DFT results

Crystal, System, Functional, Remark, σm at 100 eV [Å²], σm at 300 eV [Å²], σm at 1000 eV [Å²], σm at 3000 eV [Å²]
isolated neutral He–Pt diatomic system, "lowest electronic state found, classical scattering by the repulsive part of the potential, by centre-of-mass energy", scalar-relativistic MP2, not checked against measurements, 1.65, 0.904, 0.400, 0.161